At the r2SCAN+rVV10 level, a neutral Cd vacancy in Cd5TeSe4 [Imm2] (Cd-rich) shows an E_form of 2.85 eV. At the r²SCAN level, AsAu₃Ca₂ [Cmce] shows a formation enthalpy of -0.85 eV per atom. At the HSE06 level, As₂Mg₂Zn [P3m1] shows a p-type Fermi surface complexity factor calculated with the HSE06 hybrid functional of 1.3, a minimum effective mass of holes over all directions at the HSE06 level of 0.19 m0, a HSE06 hole effective mass along the heaviest direction of 1.24 m0, a min[E_VB1(k) − E_VB2(k)] for the top two valence bands near the VBM (HSE06) of 0.02 eV, an assured HSE06 complexity factor for holes of 1.3 and an assured hole density-of-states effective mass (HSE06) of 0.53 m0. According to r²SCAN, the N₃Sr₂V (010) surface [C2/c] has an ionization potential of 2.29 eV. According to r²SCAN, the (101) surface of NdIr2Zn9 [I41/amd] has an E_surf of 1.28 J/m². According to r²SCAN, a single chromium impurity atom in NbSi [Cmcm] has a solution energy of Cr relative to its pure element of 0.23 eV, a solution enthalpy ΔH_sol of Cr at the solid solubility limit of 0.48 eV and a lattice volume change per dissolved chromium atom of -2.2 Å³. According to r²SCAN, Ni₃O₈ [R3̄] has an incompressibility of 145 GPa. At the r²SCAN level, Bi₇MoO₂₈Si₈ [P1] (remark: the magnetic order is undecided) shows a highest magnetic moment on any atom of 1.66 Bohr magnetons, a saturation magnetisation μ_0M_s of 0.06 T and a lowest energy among non-FM spin configurations, referenced to FM of 0.0 meV per magnetic atom. At the r²SCAN level, ZnGa2GeN4 [Pmn21] shows a formation enthalpy of -0.48 eV per atom. According to r²SCAN, delta-LiO₅V₂ [Cmcm] has a calculated density of 3.16 g/cm³, a ΔE vs. competing phases of 37 meV/atom and an E_coh of 5.70 eV per atom. According to r²SCAN, cubic indium arsenide [F4̄3m] has a calculated Eg (direct) of 0.08 eV. In the lab, it shows a band gap of 0.35 eV (bulk). At the r2SCAN+rVV10 level, ThGa2 [P6/mmm] shows a total magnetic moment per atom of 0.00 μB/atom.